Relaxed structures from a DFT study of the reaction N-H* + SiH3(NiPr2) → N-SiH3* + HNiPr2 (first ligand exchange) on GaN(10-10), with one NH2 on each top Ga and one H on each top N

They can include metastable forms, forms that only their symmetry keeps from distorting, and reference structures, such as a clean host or a free molecule. Many lattices were held, and may come from another functional. Learned potentials proposed many of the starting structures, and made any amorphous part.

A slab (48 Ga, 36 H and 60 N atoms), relaxed in r2SCAN+rVV10 with the first 72 atoms held:
144
Lattice="10.8451 0 0 -4.9375 9.0948 0 0 0 32.5" pbc="T T F"
H 2.153 0.94 6
H 4.947 2.454 6.001
H 7.739 3.969 6
H -0.313 5.485 6.001
H 2.476 7.003 6
H 5.271 8.517 6.001
H 4.32 0.944 6.148
H 7.113 2.458 6.148
H -0.94 3.975 6.149
H 1.854 5.49 6.149
H 4.644 7.007 6.148
H -3.407 8.523 6.148
N 1.445 0.383 6.471
N 4.237 1.899 6.471
N 7.03 3.414 6.471
N -1.023 4.93 6.472
N 1.769 6.446 6.472
N 4.561 7.962 6.471
H 8.385 1.216 7.479
H 0.332 2.733 7.479
H 3.125 4.248 7.479
H 5.918 5.764 7.479
H -2.135 7.279 7.479
H 0.656 8.796 7.479
Ga 1.394 0.711 8.309
Ga 4.186 2.227 8.309
Ga 6.979 3.743 8.309
Ga -1.074 5.258 8.309
Ga 1.718 6.775 8.31
Ga 4.51 8.29 8.309
N 8.537 0.934 8.448
N 0.484 2.45 8.448
N 3.276 3.966 8.448
N 6.068 5.481 8.448
N -1.985 6.997 8.448
N 0.807 8.513 8.448
Ga 6.809 0.778 9.312
N 3.084 0.95 9.274
Ga -1.244 2.294 9.312
N 5.876 2.466 9.274
Ga 1.548 3.81 9.312
N 8.668 3.982 9.274
Ga 4.341 5.326 9.312
N 0.615 5.498 9.275
Ga -3.712 6.841 9.312
N 3.407 7.013 9.274
Ga -0.92 8.357 9.312
N 6.199 8.529 9.274
N 7.122 0.198 11.128
Ga 2.79 1.514 11.105
N -0.93 1.714 11.127
Ga 5.582 3.03 11.106
N 1.862 3.23 11.127
Ga 8.374 4.546 11.106
N 4.654 4.745 11.127
Ga 0.321 6.062 11.106
N -3.399 6.261 11.127
Ga 3.113 7.577 11.106
N -0.607 7.777 11.128
Ga 5.905 9.093 11.105
Ga 5.421 0.001 12.048
N 1.697 0.198 12.031
Ga 8.213 1.517 12.048
N 4.489 1.714 12.031
Ga 0.16 3.033 12.048
N 7.282 3.229 12.032
Ga 2.952 4.549 12.048
N -0.771 4.745 12.032
Ga 5.745 6.064 12.048
N 2.021 6.261 12.031
Ga -2.309 7.58 12.048
N 4.813 7.777 12.031
Ga 1.395 0.758 13.867
N 8.517 0.955 13.88
Ga 4.185 2.276 13.867
N 0.463 2.471 13.88
Ga 6.98 3.789 13.866
N 3.254 3.988 13.88
Ga -1.073 5.306 13.867
N 6.048 5.503 13.88
Ga 1.718 6.825 13.867
N -2.006 7.018 13.88
Ga 4.511 8.337 13.868
N 0.785 8.536 13.88
Ga 6.817 0.756 14.806
N 3.095 0.957 14.794
Ga 9.608 2.272 14.807
N 5.888 2.472 14.793
Ga 1.554 3.788 14.805
N -2.164 3.988 14.792
Ga 4.348 5.303 14.806
N 0.628 5.506 14.793
Ga 7.139 6.82 14.807
N 3.419 7.02 14.795
Ga -0.915 8.336 14.807
N -4.634 8.536 14.795
Ga -0.007 0.018 16.618
N 7.111 0.197 16.639
Ga 2.782 1.536 16.616
N 9.904 1.712 16.639
Ga 5.575 3.053 16.615
N 1.849 3.229 16.638
Ga -2.477 4.567 16.613
N 4.641 4.746 16.638
Ga 0.314 6.085 16.615
N 7.435 6.262 16.639
Ga 3.107 7.599 16.617
N -0.619 7.779 16.64
N 1.718 0.177 17.506
N 4.507 1.696 17.499
N 7.301 3.21 17.497
N -0.753 4.726 17.496
N 2.039 6.24 17.503
N 4.832 7.755 17.504
Ga 8.218 1.482 17.606
Ga 0.163 2.999 17.604
Ga 2.956 4.509 17.607
Ga 5.751 6.025 17.606
Ga -2.302 7.542 17.61
Ga 0.486 9.064 17.606
H 1.535 0.552 18.445
H 4.324 2.073 18.437
H 7.122 3.587 18.436
H -0.935 5.103 18.434
H 1.86 6.614 18.443
H 4.653 8.128 18.444
N 3.272 3.834 19.347
N 6.066 5.355 19.348
N -1.983 6.856 19.344
N 8.523 0.839 19.358
N 0.466 2.355 19.356
N 0.794 8.422 19.358
H 7.806 0.156 19.606
H -0.25 1.672 19.606
H 2.545 3.161 19.593
H 5.349 4.672 19.593
H -2.707 6.179 19.589
H 0.093 7.724 19.604
H 5.677 0.049 20.072
H 8.483 1.564 20.07
H 0.43 3.078 20.069
H 3.258 4.543 20.076
H 6.044 6.064 20.075
H -1.986 7.554 20.082

A slab (6 C, 48 Ga, 53 H, 61 N and 1 Si atoms), relaxed in r2SCAN+rVV10 with the first 72 atoms held:
169
Lattice="10.8451 0 0 -4.9375 9.0948 0 0 0 32.5" pbc="T T F"
H 2.153 0.94 6
H 4.947 2.454 6.001
H 7.739 3.969 6
H -0.313 5.485 6.001
H 2.476 7.003 6
H 5.271 8.517 6.001
H 4.32 0.944 6.148
H 7.113 2.458 6.148
H -0.94 3.975 6.149
H 1.854 5.49 6.149
H 4.644 7.007 6.148
H -3.407 8.523 6.148
N 1.445 0.383 6.471
N 4.237 1.899 6.471
N 7.03 3.414 6.471
N -1.023 4.93 6.472
N 1.769 6.446 6.472
N 4.561 7.962 6.471
H 8.385 1.216 7.479
H 0.332 2.733 7.479
H 3.125 4.248 7.479
H 5.918 5.764 7.479
H -2.135 7.279 7.479
H 0.656 8.796 7.479
Ga 1.394 0.711 8.309
Ga 4.186 2.227 8.309
Ga 6.979 3.743 8.309
Ga -1.074 5.258 8.309
Ga 1.718 6.775 8.31
Ga 4.51 8.29 8.309
N 8.537 0.934 8.448
N 0.484 2.45 8.448
N 3.276 3.966 8.448
N 6.068 5.481 8.448
N -1.985 6.997 8.448
N 0.807 8.513 8.448
Ga 6.809 0.778 9.312
N 3.084 0.95 9.274
Ga -1.244 2.294 9.312
N 5.876 2.466 9.274
Ga 1.548 3.81 9.312
N 8.668 3.982 9.274
Ga 4.341 5.326 9.312
N 0.615 5.498 9.275
Ga -3.712 6.841 9.312
N 3.407 7.013 9.274
Ga -0.92 8.357 9.312
N 6.199 8.529 9.274
N 7.122 0.198 11.128
Ga 2.79 1.514 11.105
N -0.93 1.714 11.127
Ga 5.582 3.03 11.106
N 1.862 3.23 11.127
Ga 8.374 4.546 11.106
N 4.654 4.745 11.127
Ga 0.321 6.062 11.106
N -3.399 6.261 11.127
Ga 3.113 7.577 11.106
N -0.607 7.777 11.128
Ga 5.905 9.093 11.105
Ga 5.421 0.001 12.048
N 1.697 0.198 12.031
Ga 8.213 1.517 12.048
N 4.489 1.714 12.031
Ga 0.16 3.033 12.048
N 7.282 3.229 12.032
Ga 2.952 4.549 12.048
N -0.771 4.745 12.032
Ga 5.745 6.064 12.048
N 2.021 6.261 12.031
Ga -2.309 7.58 12.048
N 4.813 7.777 12.031
Ga 1.393 0.76 13.863
N 8.514 0.954 13.888
Ga 4.186 2.276 13.863
N 0.459 2.472 13.883
Ga 6.984 3.788 13.864
N 3.253 3.988 13.879
Ga -1.072 5.306 13.866
N 6.048 5.502 13.877
Ga 1.718 6.825 13.871
N -2.002 7.019 13.88
Ga 4.507 8.337 13.87
N 0.787 8.537 13.888
Ga 6.822 0.75 14.824
N 3.096 0.953 14.785
Ga 9.607 2.268 14.821
N 5.893 2.464 14.778
Ga 1.55 3.793 14.803
N -2.159 3.987 14.789
Ga 4.343 5.314 14.799
N 0.623 5.51 14.805
Ga 7.136 6.826 14.795
N 3.411 7.028 14.803
Ga -0.913 8.332 14.808
N -4.634 8.541 14.789
Ga -0.011 0.021 16.616
Ga 2.773 1.547 16.594
Ga 5.577 3.062 16.583
N 1.84 3.234 16.632
Ga -2.477 4.567 16.605
N 4.642 4.745 16.62
Ga 0.317 6.077 16.632
N -3.399 6.262 16.618
Ga 3.123 7.586 16.65
N 7.114 0.187 16.682
N 9.89 1.707 16.659
N -0.615 7.778 16.659
N 1.716 0.194 17.49
N 4.502 1.711 17.464
N 7.287 3.225 17.464
N -0.76 4.724 17.513
N 2.04 6.219 17.51
N 4.868 7.734 17.466
Ga 5.414 0.005 17.57
Ga 0.164 2.987 17.616
Ga 2.973 4.492 17.599
Ga 5.766 6.008 17.592
Ga -2.33 7.555 17.586
Ga 8.2 1.495 17.661
H 1.532 0.57 18.429
H 4.316 2.131 18.387
H 7.111 3.578 18.411
H 4.648 7.998 18.434
H -0.93 5.048 18.468
H 1.957 6.571 18.47
N 3.34 3.752 19.302
N 6.118 5.379 19.338
H 3.049 8.053 19.294
N 0.531 2.376 19.365
N -2.064 7.056 19.402
N 8.333 1.254 19.5
N 0.291 8.708 19.503
H 2.572 3.144 19.589
H 5.47 4.634 19.59
H -2.57 6.188 19.588
H -0.424 7.955 19.609
H -0.22 1.759 19.679
H 4.823 0.446 19.928
H 8.534 2.128 19.983
H 3.461 4.436 20.042
H 5.995 6.105 20.041
H -2.51 7.726 20.027
H 0.559 3.123 20.055
H 1.112 8.464 20.16
H 0.654 6.069 20.489
H 4.893 8.12 20.478
Si 3.595 8.947 20.528
H 3.064 6.495 20.642
H 1.519 4.778 21.337
C 1.213 5.828 21.4
C 2.462 6.707 21.541
N 2.216 8.167 21.462
H 9.027 0.698 21.722
H 7.084 1.729 21.842
H 5.382 1.228 21.868
H 0.523 5.915 22.238
C 6.33 1.193 22.418
H 3.616 5.239 22.64
C 3.319 6.288 22.738
H -0.235 8.07 22.739
C 1.796 8.843 22.713
H 4.227 6.895 22.789
H 6.176 1.73 23.358
C 0.616 8.178 23.42
H 2.643 8.876 23.418
H 2.788 6.388 23.688
H 0.851 7.197 23.833
H 0.298 8.814 24.252

A slab (6 C, 48 Ga, 53 H, 61 N and 1 Si atoms), relaxed in r2SCAN+rVV10 with the first 72 atoms held:
169
Lattice="10.8451 0 0 -4.9375 9.0948 0 0 0 32.5" pbc="T T F"
H 2.153 0.94 6
H 4.947 2.454 6.001
H 7.739 3.969 6
H -0.313 5.485 6.001
H 2.476 7.003 6
H 5.271 8.517 6.001
H 4.32 0.944 6.148
H 7.113 2.458 6.148
H -0.94 3.975 6.149
H 1.854 5.49 6.149
H 4.644 7.007 6.148
H -3.407 8.523 6.148
N 1.445 0.383 6.471
N 4.237 1.899 6.471
N 7.03 3.414 6.471
N -1.023 4.93 6.472
N 1.769 6.446 6.472
N 4.561 7.962 6.471
H 8.385 1.216 7.479
H 0.332 2.733 7.479
H 3.125 4.248 7.479
H 5.918 5.764 7.479
H -2.135 7.279 7.479
H 0.656 8.796 7.479
Ga 1.394 0.711 8.309
Ga 4.186 2.227 8.309
Ga 6.979 3.743 8.309
Ga -1.074 5.258 8.309
Ga 1.718 6.775 8.31
Ga 4.51 8.29 8.309
N 8.537 0.934 8.448
N 0.484 2.45 8.448
N 3.276 3.966 8.448
N 6.068 5.481 8.448
N -1.985 6.997 8.448
N 0.807 8.513 8.448
Ga 6.809 0.778 9.312
N 3.084 0.95 9.274
Ga -1.244 2.294 9.312
N 5.876 2.466 9.274
Ga 1.548 3.81 9.312
N 8.668 3.982 9.274
Ga 4.341 5.326 9.312
N 0.615 5.498 9.275
Ga -3.712 6.841 9.312
N 3.407 7.013 9.274
Ga -0.92 8.357 9.312
N 6.199 8.529 9.274
N 7.122 0.198 11.128
Ga 2.79 1.514 11.105
N -0.93 1.714 11.127
Ga 5.582 3.03 11.106
N 1.862 3.23 11.127
Ga 8.374 4.546 11.106
N 4.654 4.745 11.127
Ga 0.321 6.062 11.106
N -3.399 6.261 11.127
Ga 3.113 7.577 11.106
N -0.607 7.777 11.128
Ga 5.905 9.093 11.105
Ga 5.421 0.001 12.048
N 1.697 0.198 12.031
Ga 8.213 1.517 12.048
N 4.489 1.714 12.031
Ga 0.16 3.033 12.048
N 7.282 3.229 12.032
Ga 2.952 4.549 12.048
N -0.771 4.745 12.032
Ga 5.745 6.064 12.048
N 2.021 6.261 12.031
Ga -2.309 7.58 12.048
N 4.813 7.777 12.031
Ga 1.394 0.76 13.865
N 8.512 0.955 13.89
Ga 4.187 2.274 13.866
N 0.46 2.471 13.881
Ga 6.983 3.788 13.865
N 3.254 3.987 13.876
Ga -1.072 5.305 13.867
N 6.048 5.502 13.876
Ga 1.715 6.826 13.869
N -2.005 7.018 13.876
Ga 4.509 8.339 13.87
N 0.788 8.539 13.888
Ga 6.82 0.75 14.833
N 3.094 0.955 14.788
Ga 9.609 2.268 14.82
N 5.893 2.466 14.782
Ga 1.553 3.79 14.802
N -2.161 3.985 14.788
Ga 4.344 5.311 14.795
N 0.626 5.507 14.798
Ga 7.138 6.825 14.798
N 3.411 7.026 14.798
Ga -0.916 8.333 14.808
N -4.634 8.541 14.794
Ga -0.002 0.023 16.621
Ga 2.779 1.54 16.607
Ga 5.574 3.057 16.592
N 1.847 3.234 16.63
Ga -2.477 4.567 16.604
N 4.64 4.746 16.617
Ga 0.31 6.08 16.622
N 7.44 6.259 16.621
Ga 3.115 7.592 16.633
N -0.622 7.772 16.64
N 7.112 0.191 16.694
N 9.9 1.711 16.66
N 1.723 0.181 17.506
N 4.506 1.709 17.469
N 7.29 3.221 17.476
N -0.759 4.724 17.504
N 2.037 6.232 17.513
N 4.857 7.74 17.465
Ga 0.171 3 17.612
Ga 2.97 4.5 17.595
Ga 5.758 6.012 17.581
Ga -2.313 7.539 17.606
Ga 0.463 9.075 17.614
Ga 8.21 1.494 17.653
H 1.546 0.554 18.446
H 4.326 2.101 18.403
H 7.109 3.578 18.42
H -0.947 5.089 18.445
H 4.634 8.001 18.432
H 1.906 6.582 18.467
N 3.334 3.796 19.317
N 6.057 5.397 19.346
N 0.572 2.418 19.369
N -2.066 6.845 19.356
N 8.452 1.28 19.505
H -2.773 6.124 19.524
H -0.274 7.801 19.529
H 3.215 8.036 19.484
N 0.389 8.578 19.453
H 2.585 3.16 19.593
H 5.4 4.656 19.586
H -0.173 1.8 19.69
H 4.887 0.258 19.946
H 8.599 2.178 19.959
H 0.58 3.187 20.036
H 3.405 4.499 20.045
H 5.938 6.128 20.045
H -2.221 7.537 20.085
Si 3.71 9.03 20.577
H 5.031 8.263 20.709
H 0.751 5.969 20.75
H 3.163 6.506 20.834
H 1.487 8.233 20.781
H 6.84 1.683 21.633
H 1.713 4.74 21.588
C 1.35 5.771 21.645
N 2.204 8.16 21.562
C 2.551 6.712 21.725
H 8.902 0.791 21.826
H 5.169 1.128 21.842
C 6.151 1.193 22.321
H 0.692 5.838 22.51
H -0.267 7.99 22.837
C 1.7 8.906 22.754
H 3.829 5.453 22.9
C 3.427 6.469 22.944
H 4.271 7.163 22.964
H 6.041 1.827 23.204
H 2.559 9.035 23.421
C 0.568 8.214 23.508
H 2.875 6.564 23.882
H 0.873 7.292 24.002
H 0.199 8.895 24.28

A slab (6 C, 48 Ga, 53 H, 61 N and 1 Si atoms), relaxed in r2SCAN+rVV10 with the first 72 atoms held:
169
Lattice="10.8451 0 0 -4.9375 9.0948 0 0 0 32.5" pbc="T T F"
H 2.153 0.94 6
H 4.947 2.454 6.001
H 7.739 3.969 6
H -0.313 5.485 6.001
H 2.476 7.003 6
H 5.271 8.517 6.001
H 4.32 0.944 6.148
H 7.113 2.458 6.148
H -0.94 3.975 6.149
H 1.854 5.49 6.149
H 4.644 7.007 6.148
H -3.407 8.523 6.148
N 1.445 0.383 6.471
N 4.237 1.899 6.471
N 7.03 3.414 6.471
N -1.023 4.93 6.472
N 1.769 6.446 6.472
N 4.561 7.962 6.471
H 8.385 1.216 7.479
H 0.332 2.733 7.479
H 3.125 4.248 7.479
H 5.918 5.764 7.479
H -2.135 7.279 7.479
H 0.656 8.796 7.479
Ga 1.394 0.711 8.309
Ga 4.186 2.227 8.309
Ga 6.979 3.743 8.309
Ga -1.074 5.258 8.309
Ga 1.718 6.775 8.31
Ga 4.51 8.29 8.309
N 8.537 0.934 8.448
N 0.484 2.45 8.448
N 3.276 3.966 8.448
N 6.068 5.481 8.448
N -1.985 6.997 8.448
N 0.807 8.513 8.448
Ga 6.809 0.778 9.312
N 3.084 0.95 9.274
Ga -1.244 2.294 9.312
N 5.876 2.466 9.274
Ga 1.548 3.81 9.312
N 8.668 3.982 9.274
Ga 4.341 5.326 9.312
N 0.615 5.498 9.275
Ga -3.712 6.841 9.312
N 3.407 7.013 9.274
Ga -0.92 8.357 9.312
N 6.199 8.529 9.274
N 7.122 0.198 11.128
Ga 2.79 1.514 11.105
N -0.93 1.714 11.127
Ga 5.582 3.03 11.106
N 1.862 3.23 11.127
Ga 8.374 4.546 11.106
N 4.654 4.745 11.127
Ga 0.321 6.062 11.106
N -3.399 6.261 11.127
Ga 3.113 7.577 11.106
N -0.607 7.777 11.128
Ga 5.905 9.093 11.105
Ga 5.421 0.001 12.048
N 1.697 0.198 12.031
Ga 8.213 1.517 12.048
N 4.489 1.714 12.031
Ga 0.16 3.033 12.048
N 7.282 3.229 12.032
Ga 2.952 4.549 12.048
N -0.771 4.745 12.032
Ga 5.745 6.064 12.048
N 2.021 6.261 12.031
Ga -2.309 7.58 12.048
N 4.813 7.777 12.031
Ga 1.393 0.759 13.865
N 8.512 0.955 13.891
Ga 4.187 2.274 13.865
N 0.459 2.47 13.882
Ga 6.983 3.787 13.865
N 3.253 3.986 13.877
Ga -1.073 5.305 13.867
N 6.048 5.501 13.876
Ga 1.714 6.826 13.868
N -2.005 7.018 13.877
Ga 4.508 8.338 13.87
N 0.787 8.538 13.889
Ga 6.819 0.749 14.834
N 3.094 0.955 14.788
Ga 9.608 2.268 14.821
N 5.893 2.465 14.783
Ga 1.552 3.79 14.801
N -2.161 3.985 14.791
Ga 4.343 5.31 14.794
N 0.625 5.507 14.799
Ga 7.137 6.824 14.798
N 3.411 7.025 14.798
Ga -0.917 8.332 14.809
N -4.634 8.54 14.793
Ga -0.004 0.023 16.619
Ga 2.779 1.541 16.605
Ga 5.573 3.055 16.592
N 1.846 3.233 16.63
Ga -2.477 4.567 16.607
N 4.639 4.744 16.617
Ga 0.309 6.081 16.623
N 7.44 6.259 16.621
Ga 3.113 7.591 16.633
N -0.624 7.772 16.643
N 7.11 0.19 16.694
N 9.899 1.712 16.66
N 1.72 0.184 17.502
N 4.505 1.707 17.47
N 7.288 3.221 17.478
N -0.759 4.724 17.509
N 2.036 6.231 17.512
N 4.856 7.74 17.463
Ga 0.171 2.999 17.614
Ga 2.969 4.5 17.592
Ga 5.757 6.012 17.579
Ga -2.318 7.542 17.604
Ga 0.462 9.071 17.618
Ga 8.208 1.494 17.65
H 1.546 0.557 18.443
H 4.323 2.099 18.404
H 7.107 3.578 18.422
H 4.636 8.001 18.43
H -0.945 5.087 18.451
H 1.901 6.58 18.466
N 3.329 3.799 19.315
N 6.052 5.398 19.345
N 0.572 2.412 19.371
N -2.088 6.881 19.367
N 8.446 1.275 19.501
H -2.782 6.147 19.533
H -0.295 7.83 19.55
H 3.222 8.027 19.487
N 0.407 8.571 19.457
H 2.58 3.161 19.59
H 5.391 4.658 19.578
H -0.165 1.78 19.682
H 4.964 0.274 19.964
H 8.599 2.173 19.955
H 0.56 3.176 20.043
H 3.396 4.503 20.042
H 5.925 6.129 20.042
H -2.285 7.588 20.073
Si 3.721 9.025 20.57
H 5.052 8.275 20.69
H 3.169 6.486 20.819
H 1.508 8.195 20.813
H 0.717 5.968 20.919
H 6.796 1.633 21.607
H 1.775 4.714 21.586
N 2.234 8.132 21.583
C 1.41 5.735 21.735
C 2.602 6.691 21.74
H 8.908 0.79 21.816
H 5.15 1.044 21.909
C 6.152 1.147 22.339
H 0.851 5.746 22.671
C 1.752 8.881 22.781
H 3.93 5.445 22.875
C 3.542 6.466 22.915
H 4.393 7.151 22.873
H -0.181 7.905 22.953
H 6.066 1.801 23.21
H 2.633 9.046 23.411
C 0.669 8.172 23.589
H 3.041 6.591 23.878
H 1.022 7.274 24.093
H 0.305 8.86 24.357

A slab (6 C, 48 Ga, 53 H, 61 N and 1 Si atoms), relaxed in r2SCAN+rVV10 with the first 72 atoms held:
169
Lattice="10.8451 0 0 -4.9375 9.0948 0 0 0 32.5" pbc="T T F"
H 2.153 0.94 6
H 4.947 2.454 6.001
H 7.739 3.969 6
H -0.313 5.485 6.001
H 2.476 7.003 6
H 5.271 8.517 6.001
H 4.32 0.944 6.148
H 7.113 2.458 6.148
H -0.94 3.975 6.149
H 1.854 5.49 6.149
H 4.644 7.007 6.148
H -3.407 8.523 6.148
N 1.445 0.383 6.471
N 4.237 1.899 6.471
N 7.03 3.414 6.471
N -1.023 4.93 6.472
N 1.769 6.446 6.472
N 4.561 7.962 6.471
H 8.385 1.216 7.479
H 0.332 2.733 7.479
H 3.125 4.248 7.479
H 5.918 5.764 7.479
H -2.135 7.279 7.479
H 0.656 8.796 7.479
Ga 1.394 0.711 8.309
Ga 4.186 2.227 8.309
Ga 6.979 3.743 8.309
Ga -1.074 5.258 8.309
Ga 1.718 6.775 8.31
Ga 4.51 8.29 8.309
N 8.537 0.934 8.448
N 0.484 2.45 8.448
N 3.276 3.966 8.448
N 6.068 5.481 8.448
N -1.985 6.997 8.448
N 0.807 8.513 8.448
Ga 6.809 0.778 9.312
N 3.084 0.95 9.274
Ga -1.244 2.294 9.312
N 5.876 2.466 9.274
Ga 1.548 3.81 9.312
N 8.668 3.982 9.274
Ga 4.341 5.326 9.312
N 0.615 5.498 9.275
Ga -3.712 6.841 9.312
N 3.407 7.013 9.274
Ga -0.92 8.357 9.312
N 6.199 8.529 9.274
N 7.122 0.198 11.128
Ga 2.79 1.514 11.105
N -0.93 1.714 11.127
Ga 5.582 3.03 11.106
N 1.862 3.23 11.127
Ga 8.374 4.546 11.106
N 4.654 4.745 11.127
Ga 0.321 6.062 11.106
N -3.399 6.261 11.127
Ga 3.113 7.577 11.106
N -0.607 7.777 11.128
Ga 5.905 9.093 11.105
Ga 5.421 0.001 12.048
N 1.697 0.198 12.031
Ga 8.213 1.517 12.048
N 4.489 1.714 12.031
Ga 0.16 3.033 12.048
N 7.282 3.229 12.032
Ga 2.952 4.549 12.048
N -0.771 4.745 12.032
Ga 5.745 6.064 12.048
N 2.021 6.261 12.031
Ga -2.309 7.58 12.048
N 4.813 7.777 12.031
Ga 1.395 0.759 13.865
N 8.513 0.955 13.891
Ga 4.188 2.274 13.866
N 0.46 2.47 13.881
Ga 6.984 3.787 13.866
N 3.255 3.986 13.876
Ga -1.072 5.305 13.867
N 6.049 5.502 13.876
Ga 1.715 6.826 13.868
N -2.003 7.018 13.877
Ga 4.509 8.339 13.87
N 0.788 8.539 13.889
Ga 6.821 0.749 14.834
N 3.095 0.955 14.79
Ga 9.61 2.269 14.821
N 5.893 2.465 14.784
Ga 1.553 3.79 14.801
N -2.16 3.985 14.791
Ga 4.345 5.31 14.794
N 0.627 5.507 14.799
Ga 7.139 6.824 14.798
N 3.412 7.024 14.797
Ga -0.915 8.333 14.811
N -4.633 8.54 14.794
Ga -0.002 0.023 16.62
Ga 2.782 1.54 16.607
Ga 5.574 3.054 16.594
N 1.848 3.233 16.63
Ga -2.474 4.567 16.608
N 4.641 4.744 16.617
Ga 0.311 6.082 16.623
N 7.442 6.259 16.622
Ga 3.115 7.592 16.631
N -0.621 7.773 16.645
N 7.113 0.19 16.693
N 9.902 1.712 16.661
N 1.722 0.183 17.504
N 4.508 1.705 17.474
N 7.29 3.221 17.478
N -0.756 4.725 17.509
N 2.038 6.232 17.511
N 4.857 7.74 17.463
Ga 8.21 1.494 17.649
Ga 0.173 3 17.614
Ga 2.971 4.502 17.591
Ga 5.759 6.012 17.578
Ga -2.314 7.542 17.606
Ga 0.468 9.068 17.624
H 1.547 0.556 18.445
H 4.326 2.097 18.408
H 7.109 3.579 18.422
H -0.943 5.09 18.45
H 4.638 7.999 18.431
H 1.9 6.582 18.465
N 3.326 3.806 19.315
N 6.054 5.397 19.344
N 0.572 2.411 19.37
N -2.078 6.869 19.364
N 8.44 1.274 19.5
H -2.779 6.142 19.532
H 3.241 8.018 19.506
N 0.434 8.56 19.461
H 2.582 3.162 19.588
H 5.387 4.662 19.578
H -0.274 7.827 19.56
H -0.167 1.781 19.682
H 5.01 0.264 19.979
H 8.589 2.173 19.952
H 0.567 3.173 20.044
H 3.385 4.51 20.043
H 5.931 6.131 20.04
H -2.256 7.571 20.079
Si 3.744 9.029 20.569
H 5.089 8.301 20.676
H 3.195 6.476 20.826
H 1.539 8.177 20.866
H 0.769 5.936 20.97
H 6.774 1.6 21.622
N 2.276 8.117 21.619
H 1.826 4.696 21.665
H 8.927 0.8 21.811
C 1.464 5.722 21.789
C 2.655 6.678 21.763
H 5.159 0.965 21.997
C 6.172 1.109 22.387
H 0.907 5.758 22.726
H 4.03 5.44 22.848
H 4.472 7.151 22.846
C 1.829 8.868 22.829
C 3.631 6.455 22.908
H -0.079 7.874 23.136
H 6.099 1.778 23.248
H 2.736 9.068 23.41
C 0.81 8.151 23.709
H 3.16 6.566 23.888
H 1.204 7.258 24.193
H 0.493 8.84 24.498
